Simulation summary

- excess Y atom dissolved in fluorosilicate glass (SiOF) at 7% F, charge: +1, configurational average over supercells: PBEsol on r2SCAN geometries (remark: not checked against measurements; the glass is a bond-switching model; charge or spin leaves the guest in some cells; a lower path may be missing; an electronic state is unsure) migration barrier over 10 Å from the lowest-energy site 2.69 eV
- added Ag atom in a-AlN, charge: +1, configurational average over supercells: r2SCAN+rVV10 on r2SCAN geometries (remark: not checked against measurements; a learned potential made the glass; a lower path may be missing) migration barrier over 10 Å from the lowest-energy site 2.87 eV
- an extra Ni atom in organosilicate glass (SiCOH) with one methyl group to three Si, charge +1, mean over cells: PBEsol on r2SCAN geometries (remark: not checked against measurements; the glass is a bond-switching model; an electronic state is unsure; a saddle is unconfirmed; a lower path may be missing) migration barrier over 10 Å from the lowest-energy site 0.86 eV
- added Rh atom in a-ZrO$_{2}$, charge: +1, configurational average over supercells: PBEsol on r2SCAN geometries (remark: not checked against measurements; a learned potential made the glass; a lower path may be missing) migration barrier over 10 Å from the lowest-energy site 2.39 eV
- a-C:H (36% H) containing one added Ge atom, charge: 0, configurational average over supercells: r2SCAN+rVV10 on r2SCAN geometries (remark: not checked against measurements; the glass is a bond-switching model; an electronic state is unsure; charge or spin leaves the guest in some cells; a lower path may be missing; the glass settles at the lowest site, which raises the barrier) migration barrier over 10 Å from the lowest-energy site 2.64 eV
- interstitial Sn in organosilicate glass (SiCOH) with a methyl-to-Si ratio of 1, charge: 0, configurational average over supercells: PBEsol on r2SCAN geometries (remark: not checked against measurements; the glass is a bond-switching model; a lower path may be missing) migration barrier over 10 Å from the lowest-energy site 1.97 eV
- added Mo atom in a-La$_{2}$Si$_{2}$O$_{7}$, charge: +4, configurational average over supercells: DD-PBE0 on r2SCAN geometries (remark: not checked against measurements; a learned potential made the glass; a saddle is unconfirmed; a lower path may be missing) migration barrier over 10 Å from the lowest-energy site 6.16 eV
- an extra Ag atom in amorphous In2O3, charge +2, mean over cells: HSE06 on r2SCAN geometries (remark: not checked against measurements; a learned potential made the glass; charge or spin leaves the guest in some cells) migration barrier over 10 Å from the lowest-energy site 2.51 eV
- added Mo atom in a-GeS$_{2}$, charge: +1, configurational average over supercells: r2SCAN+rVV10 on r2SCAN geometries (remark: not checked against measurements; a learned potential made the glass; the guest binds to a flaw of the glass in some cells; a lower path may be missing) migration barrier over 10 Å from the lowest-energy site 2.60 eV
- an extra Y atom in amorphous ZrO2, charge +3, mean over cells: r2SCAN+rVV10 on r2SCAN geometries (remark: not checked against measurements; a learned potential made the glass; a lower path may be missing) migration barrier over 10 Å from the lowest-energy site 4.64 eV
- an extra Zn atom in amorphous WO3, charge +2, mean over cells: HSE06 on r2SCAN geometries (remark: not checked against measurements; a learned potential made the glass; may be too low, as a lower state was found; a lower path may be missing) migration barrier over 10 Å from the lowest-energy site 1.65 eV
- added Al atom in a-GeSe$_{2}$, charge: +1, configurational average over supercells: PBEsol on r2SCAN geometries (remark: not checked against measurements; a learned potential made the glass; the guest binds to a flaw of the glass in some cells; a lower path may be missing) migration barrier over 10 Å from the lowest-energy site 2.17 eV